Compound, Symmetry, Case, Method, Result
CoNi3Zr4, Pmm2, "zirconium-site hafnium (next to 4 Co and 3 Ni), 1/16 substitution", DFT (r2SCAN), density of states within about 0.4 eV of the Fermi energy 0.716 states/eV per atom
AlCo2Mn, Fm-3m, "cobalt-site copper, 25% Cu substitution", DFT (LDA), density of states within about 0.4 eV of the Fermi energy 0.687 states/eV per atom; spin polarisation near the Fermi level 26.52 %; M_tot per cell 8.122 Bohr magnetons; largest local magnetic moment (spin contribution) 2.704 Bohr magnetons
ZrAgGe2, P4/nmm, -, DFT (PBEsol), density of states within about 0.4 eV of the Fermi energy 0.396 states/eV per atom
Cr3Si-type PtTi3, -, "titanium-site rhenium, 1/24 substitution", r2SCAN+SOC, density of states within about 0.4 eV of the Fermi energy 1.055 states/eV per atom